Simulation summary

[r²SCAN] Y2Pt2Bi (P4/mbm), (100) surface, 11.8 Å film: density of states within about 0.2 eV of the Fermi energy = 0.407 states/eV per atom
[LDA] zinc-blende BeSe (F-43m), Ge substituting for Se, 1 in 27: computed largest gap near EF = 1.272 eV, computed E_gap (HOMO-LUMO) = 0.000 eV [experimental value: undoped BeSe (F-43m): band gap = 4.2 eV]
[PBEsol] Ta5 W4 (I4/mmm, no. 139): cell volume per atom = 16.7 Å3/atom
[BEEF-vdW] Ta3B4 (Immm): density of states within about 0.4 eV of the Fermi energy = 0.275 states/eV per atom
[r²SCAN-L] C1 Hf2 Sn1 (R3m, no. 160): computed band gap Eg = 0.00 eV
[HSE06] Ag3 Al1 Ga2 Se6 (I-4, no. 82): computed largest gap near EF = 1.695 eV, computed E_gap (HOMO-LUMO) = 1.695 eV
[HSE06] In3GaN2As2 (Cm), (010) surface, 9.6 Å film: computed smallest direct gap = 1.137 eV
[vdW-DF2] (1 1 0) Al5 Ni3 Pt1 Ru1 surface (P4mm, no. 99), d_slab = 4.2 Å (remark: doubtful: it includes the strain energy of another functional's geometry): surface energy = 1.13 J m⁻²
[r²SCAN] Mg3 O4 Zn1 (C2/m, no. 12), neutral Zn self-interstitial (Zn_i), relative to the pure elements, supercell of 32 atoms: formation energy = 5.83 eV
[r²SCAN] Cs2PdSeTe (Cm), Bi substituting for Te, 1 in 7: computed largest gap near EF = 0.492 eV, computed E_gap (HOMO-LUMO) = 0.492 eV
[PET-MAD-S 1.6 (machine-learned potential)] (1 0 0) Ge3 Si1 Ti1 W1 surface (C2, no. 5), d_slab = 4.2 Å: surface energy = 1.19 J m⁻²
[PBEsol] Ca1 Ge3 O9 Sn1 (C2, no. 5): energy of mixing ΔE_mix (reference states: CaGe4O9 and CaSn4O9, both in space group C2) = -31.96 meV/atom
[r²SCAN+D3(BJ)-ATM] Al1 Sn2 Ti5 (I4/mcm, no. 140): computed band gap Eg = 0.00 eV
[HSE06] Ba2 Ga7 In1 (P-4m2, no. 115), neutral Ga vacancy (V_Ga) (site 4 of 5), supercell of 30 atoms: density of states within about 0.4 eV of the Fermi energy = 0.273 states/eV per atom
[PBEsol] Fe2RhAu, (100) film, about 8 Å thick ({110} on the underlying tetragonal axes), with Ag for the outermost Au: net magnetic moment μ = 1.68 μB/atom
[DD-RSH-CAM] Rb5NaO2Te (P4/mmm): computed largest gap near EF = 3.034 eV, computed E_gap (HOMO-LUMO) = 3.034 eV
[r²SCAN] Al2 Mo1 Ti3 (P-3m1, no. 164), neutral antisite Ti on the Mo sublattice (Ti_Mo), supercell of 54 atoms: maximum host-atom displacement = 0.030 Å
[HSE06] (11-20) As3 Cd2 K1 Zn2 surface (R-3m, no. 166), d_slab = 4.2 Å: computed band gap Eg = 1.81 eV
[PBEsol] Ag2 Al1 F5, (010) film, roughly 14 angstroms thick, using the ordered phase's crystallographic axes: electron affinity χ = 5.90 eV
[HSEsol] Ag1 Ga1 Se2 (P-4m2, no. 115), neutral antisite Ag on the Se sublattice (Ag_Se), supercell of 32 atoms (remark: doubtful): total magnetization of the cell = 0.250 μB, maximum local spin moment = 0.033 μB
[PBEsol] (0 1 0) Ca2 O4 V1 surface (Pbam, no. 55), d_slab = 9.2 Å: surface energy = 1.30 J m⁻²
[PET-OMAD-S (machine-learned potential)] Ag2 Al7 Ca1 La2 (R3m, no. 160): aggregate shear-wave velocity VS = 2.704 km s⁻¹, Debye temperature from elastic wave velocities = 328.6 K
[HSE06] (1 0 0) Mg5 Se4 Te1 surface (I-4m2, no. 119), d_slab = 6.4 Å: computed band gap Eg = 2.89 eV
[HSE06] Ga2Al3PAs4 (R3m), (11-20) surface, 6.0 Å film: mean NN distance = 2.411 Å, film thickness t from the outermost nuclear positions = 4.487 Å, minimum distance between any two atoms = 2.320 Å